Computed values

When the etch step (*Si)2(*SiH)SiH + H2O2(g) → (*Si)2SiH(OH) + *SiH(OH) (H2O2 breaking the Si-Si dimer bond) on (2×1)-reconstructed Si(100) carrying one H on every dimer atom (1.18 nm^2 surface supercell) is calculated with r2SCAN+rVV10 (remark: not checked against measurements), the adsorption energy before reaction (negative if bound) is -0.25 eV and the energy change of reaction from isolated reactants to product, best site found is -5.28 eV.